DFT results

At the DFT-r2SCAN level, MoIrCo5Al [Amm2] shows an energy of formation of 0.01 eV per atom.
According to HSE06+D3(BJ), As4S3 [R-3m] (remark: doubtful: it includes the strain energy of another functional's geometry) has an energy of formation of -0.07 eV per atom.
According to DFT-r2SCAN, Ag2BiSbS2Cl4 [Amm2] (remark: doubtful: it includes the strain energy of another functional's geometry) has an energy of formation of -0.70 eV per atom.
According to r²SCAN+rVV10, BaIn2O4 [R-3m] has an energy of formation of -2.10 eV per atom.
According to DFT-HSE06, MgZr3Ir2NiIn2 [Amm2] has an energy of formation of -0.69 eV per atom.
At the MS2 level, NiAs-type TiTe [P63/mmc] (remark: doubtful: it includes the strain energy of another functional's geometry) shows an energy of formation of -0.68 eV per atom.
At the DFT (LDA) level, AlNi7 [Fm-3m] (remark: doubtful: it includes the strain energy of another functional's geometry) shows an energy of formation of -0.20 eV per atom.
At the DFT-PBEsol level, In2AlGa3Cd2 [C2/m] shows an energy of formation of 0.07 eV per atom.